DFT results

According to DFT (r2SCAN), Ba2HfZrO6 (space group Fm-3m, No. 225) (temp. 300 K) has a κL of 5.4 W m⁻¹ K⁻¹, a lattice thermal conductivity κl in the absence of isotopic disorder of 5.4 W m⁻¹ K⁻¹, a phonon thermal conductivity for a grain size of 100 nm of 4.6 W m⁻¹ K⁻¹, a phonon thermal diffusivity Dph of 2.3 mm²/s, a constant-volume volumetric heat capacity ρc_v of 2.35 MJ/(m³ K) and a heat-capacity-weighted relative anharmonic linewidth (% of phonon frequency) of 2.8. According to DFT (r2SCAN), Gd2Ge2O7 (space group P41212, No. 92) (temp. 300 K) has a κL along a of 3.2 W m⁻¹ K⁻¹, a LTC along the b-axis of 3.2 W m⁻¹ K⁻¹ and a κph ∥ c of 3.6 W m⁻¹ K⁻¹. According to DFT (r2SCAN), layered antiperovskite Li7O2Br3 (space group I4/mmm) (at 300 K) has a κL along a of 2.8 W m⁻¹ K⁻¹, a LTC along the b-axis of 2.8 W m⁻¹ K⁻¹ and a κph ∥ c of 1.4 W m⁻¹ K⁻¹. At the DFT (r2SCAN) level, Ga3AlP4 (space group I-42m) (at 600 K) shows a κL of 24 W m⁻¹ K⁻¹, a lattice thermal conductivity κl in the absence of isotopic disorder of 24 W m⁻¹ K⁻¹, a phonon thermal conductivity for a grain size of 100 nm of 7.7 W m⁻¹ K⁻¹, a phonon thermal diffusivity Dph of 12 mm²/s, a constant-volume volumetric heat capacity ρc_v of 1.96 MJ/(m³ K) and a heat-capacity-weighted relative anharmonic linewidth (% of phonon frequency) of 1.4. According to DFT (r2SCAN), Mg2Co3CrS8 (space group R-3m, No. 166) (temp. 600 K) has a κL along a of 9.1 W m⁻¹ K⁻¹, a LTC along the b-axis of 9.1 W m⁻¹ K⁻¹ and a κph ∥ c of 9.4 W m⁻¹ K⁻¹. According to DFT (r2SCAN), BaCa2Y6O12 (space group P-6) (at 600 K) has a κL along a of 1.5 W m⁻¹ K⁻¹, a LTC along the b-axis of 1.5 W m⁻¹ K⁻¹ and a κph ∥ c of 3.0 W m⁻¹ K⁻¹. At the r2SCAN+rVV10 level, BaIn2Te4 (space group P4/nbm, No. 125) (temp. 300 K) shows a κL along a of 1.3 W m⁻¹ K⁻¹, a LTC along the b-axis of 1.3 W m⁻¹ K⁻¹ and a κph ∥ c of 2.2 W m⁻¹ K⁻¹. At the DFT (r2SCAN) level, NiSiTe (space group Pca21) (at 600 K) (remark: metallic, and in good metals electrons carry most of the heat; the lattice part leaves out scattering by electrons, so may be too high) shows a κL of 4.2 W m⁻¹ K⁻¹, a lattice thermal conductivity κl in the absence of isotopic disorder of 4.3 W m⁻¹ K⁻¹, a phonon thermal conductivity for a grain size of 100 nm of 3.0 W m⁻¹ K⁻¹, a phonon thermal diffusivity Dph of 1.9 mm²/s, a constant-volume volumetric heat capacity ρc_v of 2.29 MJ/(m³ K) and a heat-capacity-weighted relative anharmonic linewidth (% of phonon frequency) of 1.4. According to DFT (r2SCAN), BaCaSn (space group P4/nmm, No. 129) (temp. 300 K) has a κL along a of 2.3 W m⁻¹ K⁻¹, a LTC along the b-axis of 2.3 W m⁻¹ K⁻¹ and a κph ∥ c of 1.8 W m⁻¹ K⁻¹. At the DFT (r2SCAN) level, CuScOTe (space group P4/nmm, No. 129) (temp. 300 K) shows a κL along a of 2.6 W m⁻¹ K⁻¹, a LTC along the b-axis of 2.6 W m⁻¹ K⁻¹ and a κph ∥ c of 0.77 W m⁻¹ K⁻¹. According to DFT (r2SCAN), Gd3WO6(BO3) (space group P63, No. 173) (temp. 300 K) has a κL along a of 2.4 W m⁻¹ K⁻¹, a LTC along the b-axis of 2.4 W m⁻¹ K⁻¹ and a κph ∥ c of 3.3 W m⁻¹ K⁻¹. At the DFT (r2SCAN) level, KPrO2 (space group R-3m) (at 600 K) shows a κL along a of 3.5 W m⁻¹ K⁻¹, a LTC along the b-axis of 3.5 W m⁻¹ K⁻¹ and a κph ∥ c of 1.4 W m⁻¹ K⁻¹.